DFT results

With r2SCAN, we obtain for cleavage on the (110) plane of LiF in Fm-3m (cut between atomic planes 1.41 Å apart, with Li and F outermost on both sides) a rigid decohesion energy at an opening of 1.05 Å of 1.276 J m-2, a rigid decohesion energy at an opening of 1.4 Å of 1.590 J m-2, a rigid decohesion energy at an opening of 1.9 Å of 1.855 J m-2, a rigid decohesion energy at an opening of 2.6 Å of 2.018 J m-2, a rigid decohesion energy at an opening of 3.6 Å of 2.084 J m-2 and an ideal work of separation (rigid, fully separated) of 2.103 J m-2. With DD-PBE0 on HSE06 geometries, we obtain for the (Ti(Hf)–v(O)) defect complex in monoclinic HfO2 (charge -2, spin 1, on the O site with 4 Hf at a mean 2.20 Å, about C1 symmetry) a N↑ − N↓ summed over all Hf atoms of 0.13 electrons, a N↑ − N↓ summed over all O atoms of 0.27 electrons and a N↑ − N↓ summed over all Ti atoms of 1.59 electrons. Calculations on the reaction Hf-O + H2O → Hf-OH + H-O of one molecule with one Hf-O bond in non-crystalline HfAl2O5 (at one 2.07 Å bond picked for a low transition state, with the attacked Hf bonded to 7 O, and the leaving O to 2 Al and 1 Hf at angles of 103° and 104° to the bond, in the product) with r2SCAN+rVV10 (remark: a learned potential made the glass; other bonds change too; the attacked bond doesn't fully break) yield a distance of the departing oxygen atom from the attacked hafnium atom of 2.10 Å, a Hf(attacked)–O(molecule) distance of 1.97 Å, a distance between the attacking molecule's oxygen and the transferring hydrogen of 2.86 Å and an O···H distance (leaving atom to transferred atom) of 0.99 Å. Calculations on the reaction [C4H9O3P]H* + HfCp2Me2 → [C4H9O3P]Hf(C5H5)2Me* + CH4 (HfCp2Me2 = bis(cyclopentadienyl)dimethylhafnium) at a full inhibitor layer of butylphosphonic acid (bound by BuPO3H2 → PC4H10O3* + ½ H2; 5.4 per nm²), less one molecule per cell, on W (110), bare (1.48 nm² cell) with r2SCAN+rVV10 (remark: not checked against measurements; its electronic state is in doubt; the reference layer relaxed to a lower form) yield an Ea from the adsorbed state of 1.93 eV. With LDA, we obtain for polar orthorhombic (Pca21) Hf0.5Zr0.5O2 with Lu on 6.25% of the cation sites and compensating vacancies on 1.56% of the O sites ((111) film at +2% biaxial strain, one quasi-random Hf15Zr15Lu2O63 cell, single domain, axis 1 the long one and 3 along the polarization as counted from fluorite) (remark: not checked against measurements) a clamped-film piezoelectric coefficient d33,f along the film normal of 1.02 pm/V. With HISS, we obtain for regular Si-O bond near the a-SiO2/a-InGaZnO4 interface (0.1 Å into the amorphous InGaZnO4 from interface 2, total charge 0, reaction: Si-O + H2 → Si-H + H-O) (remark: one path at one site in one model; an end point may not be fully relaxed; the path dips below its start; the path dips below its end; the products have a lower arrangement; not checked against measurements) a reaction energy, ΔE of 1.32 eV. Calculations on a Cl atom (bonded to Zr, and to Al of the surface; Cl-Zr 2.62 Å, Cl-surface Al 2.27 Å; one of 2 alike) of intact adsorbed ZrCl4 on clean (0001)-oriented α-Al2O3 surface (coverage 0.73 per nm²) with r2SCAN+rVV10 yield a height h above the top non-H atom of the adsorbate-free slab of 2.4 Å. Calculations on GeI4(s) (molecular crystal, space group Pa-3, 8 formula units per primitive cell, hypothetical packing copied from the Si analogue) with r2SCAN+rVV10//rev-vdW-DF2 (remark: the same calculation in rev-vdW-DF2 missed its lab check on differences between like compounds; melting and decomposition are ignored; the crystal's vibrations may need more k-points) yield a log10 vapour pressure (Pa) at 25 °C of 0.0, a log10 vapour pressure (Pa) at 75 °C of 2.0, a log10 vapour pressure (Pa) at 125 °C of 3.4, a log10 vapour pressure (Pa) at 175 °C of 4.4 and a solid–vapour equilibrium temperature at 1 Torr of 354 K.